| Formula | Symmetry | System | Method | Remark | Result |
|---|---|---|---|---|---|
| amorphous SiO2 with 4.1 F per nm² | - | HfCl4 adsorbed, 1.45 nm² cell | r²SCAN+rVV10 | one patch of a glass that a learned potential made; the slab has a lower form | shortest distance from the molecule's Hf to the surface's F 2.68 Å; net molecular charge in the adsorbed state (Bader partitioning) 0.04 e |
| InGaZnO4 | P2/m | Os substitutional on Ga, ordered-cation model, N↑ − N↓ equivalent to 2 μB at q = +1 and 3 μB at q = 0 | r²SCAN | a lower electronic state was found; one charge would lose its carrier to a band; such barriers missed their lab check, and real ones can be far lower | electron capture barrier Eb (classical, CCD, initial charge state q = +1) 0.34 eV; classical h⁺ capture barrier (CCD curve crossing, q_initial = 0) 0.26 eV |
| amorphous HfO2 with 6.7×10¹⁴ OH/cm² | - | reaction O-[C3H9Si]* + HfCpCl3 → O-Hf(C5H5)Cl2* + [C3H9Si]Cl (HfCpCl3 = trichloro(cyclopentadienyl)hafnium) at a full inhibitor layer of (dimethylamino)trimethylsilane (bound by SiMe3(NMe2) + H* → SiC3H9* + C2H7N; 2.5 per nm²), less one molecule per cell,, 1.19 nm² supercell, gas pressure 10 Pa | transition-state theory on ωB97M-V//r²SCAN+rVV10 | not checked against measurements; one patch of a glass that a learned potential made; with estimated vibrations | log10(net TOF / s⁻¹) at 150 °C, without competing reactions -15.6; log10(net TOF / s⁻¹) at 250 °C, without competing reactions -11.0; log10(net TOF / s⁻¹) at 350 °C, without competing reactions -9.7 |
| clean Si(100)-p(2×2) with buckled dimers | - | surface Si atom (bonded to 3 Si, and to C of the adsorbate; 0.4 Å below the adsorbate-free surface's top heavy atom) beside intact adsorbed COS, coverage 0.85 × 10¹⁴ cm⁻² | PBEsol ΔSCF on r²SCAN+rVV10 geometries | its lab check passed, but had no case like this; partly dissociated, with a bond stretched by over 18% | Si 2p3/2 XPS binding energy referred to the vacuum level of the surface before adsorption and calibrated to a single measured peak 104.56 eV; Si 2p3/2 chemical shift referenced to the substrate's own Si 2p3/2 line 0.22 eV |
| the reaction Ru(C6H6)(chd)* → Ru(cyclo[CCHCHCHCHCH])(chd)* + H* on Ru(10-15) | - | chd: 1,3-cyclohexadiene | harmonic transition-state theory on optB88-vdW//rev-vdW-DF2 | the same calculation in rev-vdW-DF2 missed its lab check on barriers | log10(k1/s⁻¹), forward step, T = 200 °C 11.2; log10(k1/s⁻¹), forward step, T = 300 °C 11.6; log10(k1/s⁻¹), forward step, T = 400 °C 11.8; log10 of the reverse rate constant in s⁻¹ at 300 °C, per site at unit coverages -6.5; log10 γ at 300 °C, γ = reaction probability per gas-surface collision 0.0 |